Computed values

r2SCAN meta-GGA gives a neutral Zn-on-Pt antisite defect in Pt₂Cu₅Zn [Pbam] (simulation box of 32 atoms) a mean radial shift ⟨Δr⟩ of the defect's first neighbours (negative if inward) of -0.014 Å and a largest displacement magnitude among host-lattice atoms of 0.046 Å.

r2SCAN meta-GGA gives a neutral Ta-on-Nb antisite defect (site 4 of 5) in TaNb₁₄Rh [P4/mmm] (simulation box of 32 atoms) a mean radial shift ⟨Δr⟩ of the defect's first neighbours (negative if inward) of 0.008 Å and a largest displacement magnitude among host-lattice atoms of 0.021 Å.

r2SCAN meta-GGA gives a neutral vacant Sn site (site 1 of 5) in Si₇Ge₂Sn₅ [P1] (simulation box of 42 atoms) a mean radial shift ⟨Δr⟩ of the defect's first neighbours (negative if inward) of -0.807 Å and a largest displacement magnitude among host-lattice atoms of 2.571 Å.

r2SCAN meta-GGA predicts that a neutral vacant Te site in IrBiTe [P2₁3] (simulation box of 48 atoms) has a mean radial shift ⟨Δr⟩ of the defect's first neighbours (negative if inward) of -0.037 Å and a largest displacement magnitude among host-lattice atoms of 0.474 Å.